When the etch step (*O)3SiF + COF2(g) → (*O)2SiF2 + *OCOF (COF2 breaking the Si-O back bond) on a-SiO2 surface at a coverage of 4.1 F nm⁻² (at the Si that starts bonded to F at 1.56, O at 1.61, O at 1.62 and O at 1.64 Å, whose 1.64 Å bond breaks, 1.45 nm² cell) is calculated with transition-state theory on r2SCAN+rVV10 (remark: this method missed its lab check on barriers; one patch of a glass that a learned potential made; one site of one small amorphous model; the surface is metastable, as it has a lower form), the log10(r/s⁻¹) for barrier crossing per vacant site from the gas at 1 Torr and 25 °C is -23.2, the log10(r/s⁻¹) for barrier crossing per vacant site from the gas at 1 Torr and 250 °C is -13.0, the log10(r/s⁻¹) for barrier crossing per vacant site from the gas at 1 Torr and 600 °C is -7.4, the log10 of the rate constant in s⁻¹ for passage from the adsorbed state through the TS at 25 °C is -18.1, the log10 of the rate constant in s⁻¹ for passage from the adsorbed state through the TS at 250 °C is -5.5 and the log10 of the rate constant in s⁻¹ for passage from the adsorbed state through the TS at 600 °C is 1.2.
When the etch step *Ga + *OH + HBr(g) → *Ga-Br + H2O(g) (HBr turning OH into H2O; once the site has reacted with 1 HBr) on uncovered (010) surface of beta-phase Ga2O3 (1.37 nm² cell) is calculated with r2SCAN+rVV10 (remark: the surface is metastable, as it has a lower form; charges from the smooth valence density), the q_Bader(reacting O) at the TS is -1.28 e, the q_Bader(reacting Br) at the TS is -0.34 e and the q_Bader(reacting H) at the TS is 0.36 e.
We ran HSE06 on r2SCAN geometries on an O atom (bonded to 1 Ga and 3 Zn; 3.29 Å from the defect) at interstitial H (charge +1; as a hydroxyl; nearest metals Zn at 2.3 Å, Ga at 2.6 Å, Ga at 2.7 Å, In at 2.9 Å and Zn at 2.9 Å) in amorphous In-Ga-Zn oxide (In:Ga:Zn = 1:1:4) (remark: such values missed their lab check; a learned potential made the glass) and found that its ¹⁷O quadrupole coupling constant (C_Q) is -3.35 MHz.
We ran a mean-field microkinetic model on rev-vdW-DF2 (worse than guessing on published processes) on thermal ALD of Rh on Rh(111) from Rh(C2H4)2Cp, then chd (doses: 10 Pa for 2 s then 100 Pa for 10 s, with 5 s purges, chd: 1,3-cyclohexadiene) (remark: this model missed its lab check; the model has no sink for the precursor's carbon, so any that stays limits growth; no growth of Rh, with solid C favoured; that may be false, as this functional puts deposition too far uphill; not yet steady) and found that its net growth per cycle (GPC) of Rh at 100 °C is 0.075 atoms/nm².
When the gas-phase ion-pair formation e⁻ + BCl(NMe2) → BCl⁻ + NMe2⁺ (rearranged) + e⁻ is calculated with CCSD(T)//ωB97X-D3(BJ) (remark: not checked against measurements), the thermodynamic threshold (T = 0 K) is 9.43 eV.
We ran LAK on r2SCAN geometries on an O atom (bonded to 2 In and 2 Zn; 3.93 Å from the defect) at an O vacancy with one H 2.6 Å away (charge -1; as H on metal; the missing O was bonded to 2 In and 2 Zn; the metals nearest to the vacant site are In at 1.6 Å, In at 1.9 Å, Zn at 2.6 Å, Zn at 2.7 Å and Zn at 2.9 Å) in amorphous InGaZnO_x (In/Ga/Zn molar ratio 5/1/6) (remark: such values missed their lab check; a learned potential made the glass; it may ionize in a larger cell; metals trap two of the electrons, and in HSE06 such forms are almost never as stable as charge +1) and found that its ¹⁷O quadrupole coupling constant (C_Q) is -2.92 MHz.
When outward diffusion of F at the Co/Si-terminated CoSi2(110) surface (the most weakly bound atom of an adsorbed layer of 9.9 F atoms/nm² (8 per cell), with the others left on the surface, from its most stable site 2.15 to 4.3 Å deep to that up to 2.15 Å deep) is calculated with RPBE + harmonic transition-state theory on rescaled rev-vdW-DF2 geometries and vibrations (remark: not checked against measurements; the shallow and deep sites lie at nearly one depth; the layer reconstructs the surface, and other reconstructions may be lower; a host atom moved far off its site), the log₁₀(k/s⁻¹) at 200 °C is 5.8, the log₁₀(k/s⁻¹) at 300 °C is 7.0 and the log₁₀(k/s⁻¹) at 400 °C is 7.9.
We ran r2SCAN meta-GGA on Si at the Σ13 (510)[001] symmetric tilt grain boundary in fcc Cu (most stable interstitial site, one solute atom per 0.98 nm²) (remark: this method missed its lab check) and found that its dopant or impurity segregation energy, bulk Cu substitutional site as zero (negative if trapped) is -0.11 eV.
We ran r2SCAN meta-GGA on CuZn in Pm-3m (in shear on (112) along [-1-11], other stresses relaxed) and found that its ΔV/V0 at shear strain γ = 1.4% is 0.0 %, its ΔV/V0 at shear strain γ = 3.5% is 0.0 %, its ΔV/V0 at shear strain γ = 4.4% is 0.0 %, its ΔV/V0 at shear strain γ = 5.2% is 0.0 %, its ΔV/V0 at shear strain γ = 5.7% is 0.0 % and its ΔV/V0 at shear strain γ = 6.1% is 0.0 %.
We ran HSE06 hybrid DFT on substitutional carbon on the boron site complexed with substitutional magnesium on the boron site in boron nitride in F-43m (charge +1, spin 1/2, about Cs symmetry, nucleus: N with 4 B at 1.56 to 1.57 Å, 2.33 Å from the atom with the most spin, mean of 2 alike) and found that its site-projected net spin of p character (PAW sphere) is 0.059 electrons.
We ran collision-limit rate theory on CCSD(T)//ωB97X-D3(BJ) on Ru(CH3O)F4 + CH3OH → Ru(CH3O)2F3 + HF (gas-phase protonolysis) (remark: the same calculation in ωB97M-V missed its lab check on rates; no saddle was found, and the real rate may be far lower; a ground state's spin is unsure; needs a change of spin, so may be far slower) and found that its log10 of an upper bound on the rate constant in cm³ molecule⁻¹ s⁻¹ (100 °C, quartet path, high-pressure limit) is -9.4, its log10 of an upper bound on the rate constant in cm³ molecule⁻¹ s⁻¹ (200 °C, quartet path, high-pressure limit) is -9.3, its log10 of an upper bound on the rate constant in cm³ molecule⁻¹ s⁻¹ (300 °C, quartet path, high-pressure limit) is -9.3 and its log10 of an upper bound on the rate constant in cm³ molecule⁻¹ s⁻¹ (400 °C, quartet path, high-pressure limit) is -9.3.
We ran HSE06 on r2SCAN geometries on an In atom (neighbours O at 2.07, 2.18, 2.18, 2.29 and 2.31 Å; H at 1.91 Å; nearest metal In at 3.16 Å; 1.91 Å from the defect) at an O vacancy holding two H (charge 0; as two H on metals; the missing O was bonded to 4 In; nearest metals In at 2.1 Å, In at 2.2 Å, In at 2.4 Å, In at 2.9 Å and In at 3.9 Å) in amorphous-phase In2O3 (remark: such values missed their lab check, which had only other elements; a learned potential made the glass) and found that its ¹¹⁵In C_Q is -237 MHz and its EFG asymmetry parameter η is 0.88.
When ZrSi2(s) formation via ZrCl4(g) + 2 SiH3CH3(g) → ZrSi2(s) + 2 CH4(g) + 4 HCl(g) is calculated with RPBE//rev-vdW-DF2 (remark: this method missed its lab check, putting depositions too far uphill), the reaction energy from total electronic energies is 2.96 eV, the Gibbs free energy of reaction at 200 °C and 1 bar partial pressure of each gas is 1.48 eV, the Gibbs free energy of reaction at 300 °C and 1 bar partial pressure of each gas is 1.17 eV and the Gibbs free energy of reaction at 400 °C and 1 bar partial pressure of each gas is 0.85 eV.
We ran rev-vdW-DF2 on an ordered monolayer of the alcohol C18H38O (R-OH → RO* + ½ H2, R = octadecyl) on bare Co(0001) (5.44 molecules per nm², 2 per cell) (remark: this kind of calculation missed its lab check; such changes were mostly too negative) and found that its work function change upon coating is -2.05 eV.
We ran DFT (PBEsol) on a hafnium substitutional in bcc elemental tantalum (remark: this method missed its lab check) and found that its formation energy relative to the unstrained crystal at -1.5% hydrostatic volume strain is 59 meV, its formation energy relative to the unstrained crystal at +1.5% hydrostatic volume strain is -60 meV, its change in defect formation energy at -2% biaxial strain in the (110) plane is 73 meV, its change in defect formation energy at +2% biaxial strain in the (110) plane is -79 meV, its change in defect formation energy at -1% strain under uniaxial stress along [100] is 10 meV and its change in defect formation energy at +1% strain under uniaxial stress along [100] is -11 meV.
When an extra Zr atom in amorphous ZrB2 (relaxed from the largest voids, mean over sites) is calculated with PBEsol on r2SCAN geometries (remark: not checked against measurements; a learned potential made the glass; the glass settled further at some sites), the E_sol (ref. bulk Zr) is 0.42 eV.
When an O atom (bonded to 3 Ga; 3.41 Å from the defect) at interstitial H (charge +1; as a hydroxyl; nearest metals Ga at 2.3 Å, Ga at 2.4 Å, Ga at 2.7 Å, Ga at 3.0 Å and Ga at 3.0 Å) in amorphous InGaZnO_x (In/Ga/Zn molar ratio 1/4/1) is calculated with LAK on r2SCAN geometries (remark: such values missed their lab check; a learned potential made the glass), the ¹⁷O quadrupole coupling constant (C_Q) is 6.12 MHz.
When an O vacancy near the interface of SiO2 on the polar faces of 4H-SiC (model 3) (2.7 Å into the amorphous SiO2 from interface 1, the Si face, (0001), of 4H-SiC against SiO2, at a site bonded to 2 Si) is calculated with r2SCAN meta-GGA (remark: one site in one model; one charge is only metastable; the same calculation in HSE06 missed its lab check), the (+1/0) charge transition level above the VBM of 4H-SiC is -0.22 eV.
When an ordered monolayer of the phosphonic acid C7H9O3P (R-PO(OH)2 → RPO3H* + ½ H2, R = benzyl) on clean platinum (111) surface is calculated with optB88-vdW on rev-vdW-DF2 geometries (remark: not checked against measurements; a small difference, which magnifies errors), the incremental reaction energy per added molecule (4.28 → 5.00 nm⁻², negative if exothermic) is -0.2 eV.
We ran HISS on substitutional nickel on the magnesium site in rock salt magnesium monoxide (net spin 0 μB at charge +2 and 1 μB at charge +1) and found that its generalised configuration coordinate offset ΔQ between the +2 and +1 charge states is 1.60 amu^½ Å and its maximum atomic displacement between charge states +2 and +1 is 0.23 Å.
When the band of the Ga-F stretch of F bonded to Ga and W (mixed with the Zn-O stretch of OH bonded to two Zn; one mode per cell) at the reacting site after the step O-H* + WF6 → O-WF5* + HF on amorphous InGaZnO4 slab bearing 6.9 OH per square nanometer of surface (1.2 nm² cell) is calculated with r2SCAN+rVV10 (remark: one small patch, and a learned potential made the glass; the product may have lower forms; less sure, as it couples to atoms that were held), the participation of the named motion in the band is 36 %.
When Co on As's site in monoclinic As2Se3 in P21/c (on the 4e site with 3 Se neighbours at a mean 2.42 Å, with the pure elements as reservoirs) is calculated with rev-vdW-DF2 with HSE06 band edges (remark: not checked against measurements), the defect formation energy at mid-gap is 1.21 eV and the defect charge state q (EF at midgap) is 0.00 e.
When a surface Ru atom (bonded to 9 Ru, and to 2 C of the adsorbate; 0.1 Å above the adsorbate-free surface's top heavy atom) beside intact adsorbed 2,2,6,6-tetramethyl-3,5-heptanedione (enol) on bare Ru(0001) surface (coverage 0.63 per nm²) is calculated with r2SCAN on r2SCAN+rVV10 geometries, the ground-state QTAIM charge of Ru is 0.08 e and the Bader charge on Ru in the core-hole state, including the charge of the hole is -0.22 e.
We ran HSE06 hybrid DFT on La on Hf's site in HfZrO4 in Pc (polar orthorhombic phase, Hf and Zr in alternate (001) planes, charge +1, spin 1, about C1 symmetry, nucleus: Zr with 7 O at 2.03 to 2.28 Å, 8.3 Å from the atom with the most spin) (remark: a lower, rearranged state exists; the defect's images may have set the spin's place; the isotropic part is numerically unsure by about 3 MHz; the isotropic part lacks core polarization) and found that its ⁹¹Zr principal hyperfine coupling constant of smallest magnitude is -4.35 MHz, its intermediate-magnitude principal value of the ⁹¹Zr hyperfine tensor is -4.45 MHz and its zirconium-91 principal hyperfine coupling (largest in magnitude) is -12.7 MHz.
We ran r2SCAN+rVV10 on W_4 cluster on the bare TiSi2(001) surface of the C54 phase (remark: the thin slab distorts; the surface is metastable, as it has a lower form; this method missed its lab check; reactions weren't searched for, so a lower one may exist) and found that its ΔE (surface-bond-breaking vs lowest-energy intact configuration) is -3.60 eV.
We ran HSE06 ΔSCF on r2SCAN geometries on substitutional chlorine on the carbon site complexed with substitutional gallium on the silicon site in 4H-carborundum (4H polytype, charge -2, on the C site with 4 Si at 1.88 to 1.90 Å and the Si site with 4 C at 1.88 to 1.89 Å, atom: Ga with 3 C at 1.94 Å and 1 Cl at 2.30 Å, part of the defect) (remark: such values missed their lab check, which had only other elements) and found that its Ga 2p core-level shift with respect to Ga_Si in the -1 charge state is 0.71 eV.
When a free-standing (100) nanofilm (thickness 0.22 nm) of tantalum(III) nitride in Fm-3m (1 atomic layer) is calculated with RPBE on rescaled r2SCAN geometries, the maximum atomic magnetic moment is 0.79 μ_B, the lowest site magnetic moment (largest moment taken as positive) is -0.07 μ_B and the Σμ_i over all atoms in the 2-atom cell is 0.72 μ_B.
When a zirconium substitutional in diamond (carbon) (charge +1, spin 1/2, about Cs symmetry, nucleus: C with 4 C at 1.51 to 1.55 Å, 2.21 Å from the atom with the most spin, mean of 2 alike) is calculated with PBEsol on HSE06 geometries, the ¹³C Fermi contact term a is 18.6 MHz, the axial component b of the carbon-13 hyperfine tensor (A∥ = a + 2b) is 3.93 MHz and the Voronoi spin population of the atom is 0.030 electrons.
We ran HSE06 on r2SCAN geometries on a-SiO2 with one OH per six Si and one extra Ga atom (charge +2, Fermi level at mid-gap, mean over cells' lowest sites) (remark: not checked against measurements; the glass is a bond-switching model) and found that its solution energy relative to a free Ga atom is 0.27 eV.
We ran r2SCAN ΔSCF on r2SCAN+rVV10 geometries on a C atom (in C2H5N; bonded to 3 H and N) of the adsorbed product of the step NMe2* → MeN=CH2* + H* (earlier: NMe2 is adsorbed alone) on bare W(110) surface (coverage 0.88 per nm²) (remark: not checked against measurements; the product may have lower forms) and found that its core-level C 1s binding-energy shift (relative to C bonded to 3 H and N in gaseous HNMe2, after adding the adsorbate-free surface's work function) is -1.08 eV, its initial-state part of the C 1s shift (relative to C bonded to 3 H and N in gaseous HNMe2, after adding the adsorbate-free surface's work function) is 1.48 eV and its final-state (screening) part of the C 1s shift (relative to C bonded to 3 H and N in gaseous HNMe2, after adding the adsorbate-free surface's work function) is -2.56 eV.
We ran PBE0-D3(BJ)//ωB97X-D3(BJ) on Sn(CH3)4 + PH3 → Sn(CH3)3(PH2) + CH4 (gas-phase protonolysis) and found that its ΔH of reaction at 298 K is -64.2 kJ/mol.
When the reaction CH3OH* → CH3* + OH* on Ir(211) precovered with 1.6 hfac per nm² (1.82 nm² cell, hfac: hexafluoroacetylacetonate) is calculated with harmonic transition-state theory on optB88-vdW//rev-vdW-DF2 (remark: the same calculation in rev-vdW-DF2 missed its lab check on clean surfaces' barriers; any barrier to entering the layer is left out), the log10 of the unblocked reaction probability per gas-surface encounter at 300 °C (no blocking by the layer) is -3.7.